DFT results

r2SCAN+rVV10 gives WF6 adsorbed on β-Si3N4(0001) with 6.0 NH2 and 6.0 NH per nm² (coverage 0.67 per nm², intact) a net atoms-in-molecules (Bader) charge on the adsorbate of -0.32 e and an adsorbate-induced shift of the vacuum level of 1.16 eV.
DFT-LDA predicts that wurtzite GaN with In on 41.7% of the cation sites (stress-free, one quasi-random Ga28In20N48 cell) (remark: not checked against measurements) has an ε_11^S (static, ⊥ c) of 11.40 and a κ_33 (static, fixed strain) of 12.54.
r2SCAN+rVV10//rev-vdW-DF2 gives CH3CH2CH2CH3(a) → CH3CH2CH2CH2(a) + H(a) on NiSi(111)-Ni/Si (remark: not checked against measurements) a reaction energy at infinite separation of the adsorbed species of -1.09 eV.
rev-vdW-DF2 predicts that NO/Ir(111) (lateral cell area: 1.03 nm²) has a work function Φ at 7.8 nm⁻² of 5.64 eV, a mean Bader partial charge summed over each adsorbate, at 7.8 adsorbates per square nanometer of -0.37 e, a work function Φ at 9.7 nm⁻² of 5.86 eV, a mean Bader partial charge summed over each adsorbate, at 9.7 adsorbates per square nanometer of -0.38 e, a work function Φ at 11.6 nm⁻² of 6.08 eV and a mean Bader partial charge summed over each adsorbate, at 11.6 adsorbates per square nanometer of -0.39 e.
HSE06 hybrid DFT predicts that the (V(O) + N(O)) complex in corundum (alumina) (charge +2, spin 1/2, about C1 symmetry, nucleus: O with 4 Al at 1.86 to 2.03 Å, 2.5 Å from the atom with the most spin) has a ¹⁷O A-tensor eigenvalue of smallest magnitude of -4.77 MHz, a principal component of A(¹⁷O) with the second-largest magnitude of -5.22 MHz, a principal component of A(¹⁷O) with the largest absolute value of -20.7 MHz and a core correction A_1c to the ¹⁷O Fermi-contact hyperfine coupling of 3.65 MHz.
B2GP-PLYP-D3(BJ)//ωB97X-D3(BJ) predicts that the F⁻ + CF2CBr⁺ ion-pair channel of gas-phase C2F3Br under electron impact (parent molecule: bromotrifluoroethylene) (remark: not checked against measurements; a ground state's spin is unsure) has a thermochemical threshold at 0 K of 10.78 eV.
ωB97M-V//ωB97X-D3(BJ) gives the gas-phase dissociative ionization e⁻ + CF2=CFCH=CH2 → CH2CHCCF2 + F⁺ + 2 e⁻ (parent molecule: 1,1,2-trifluoro-1,3-butadiene) a thermochemical threshold at 0 K of 22.27 eV.
CCSD(T)//ωB97X-D3(BJ) gives the gas-phase dissociative ionization e⁻ + AlMe2(NSi2H6) → AlMe(NSi2H6)⁺ (rearranged) + CH3 + 2 e⁻ (remark: not checked against measurements) a thermochemical threshold at 0 K of 9.70 eV.
GGA-PBEsol gives Gd- and Ta-codoped o-ZrO2 (Pca2₁), Gd at 3.12% and Ta at 3.12% of the cation sublattice (no applied stress, one SQS realization with cell contents Zr30GdTaO64) an average clamped static dielectric constant of 26.7, a static dielectric tensor component ε_11 at fixed strain, with 1 along the long axis a of 22.9, a static relative permittivity ε_r along the b axis at constant strain of 29.4 and a static dielectric constant along the polar c axis at fixed strain of 27.7.
transition-state theory on optB88-vdW//r2SCAN+rVV10 predicts that the reaction Ru(tmm)(CO)3 → C7H5O3Ru* + H* (by C-H scission; Ru(tmm)(CO)3 = tricarbonyl(trimethylenemethane)ruthenium) on bare Co(0001) (0.84 nm² cell, gas at 10 Pa) (remark: r2SCAN+rVV10 missed its lab check on sticking probabilities; with estimated vibrations) has a log k_b (base 10, backward reaction, s⁻¹) at 250 °C of 10.3 and a log10 of the reaction probability per surface collision at 250 °C of 0.0.
HSE06 on r2SCAN geometries gives an O atom (bonded to 4 In at 2.16 to 2.30 Å) in In2O3 with an amorphous structure (pristine, quenched model 2) (remark: such values missed their lab check; a learned potential made the glass) a ¹⁷O quadrupole coupling constant (C_Q) of -2.29 MHz.
harmonic transition-state theory on r2SCAN+rVV10//rev-vdW-DF2 gives the reaction TaBr5* + AlH3* → AlH3Br* + TaBr4* on Al-terminated Al3Ta(110) (remark: the same calculation in rev-vdW-DF2 missed its lab check on barriers) a 200 °C forward rate constant per site at unit coverages, log10(k/s⁻¹) of 1.7, a 300 °C forward rate constant per site at unit coverages, log10(k/s⁻¹) of 3.7, a 400 °C forward rate constant per site at unit coverages, log10(k/s⁻¹) of 5.1 and a lg(k_rev/s⁻¹) at 300 °C, site-normalised, unit coverages of -4.9.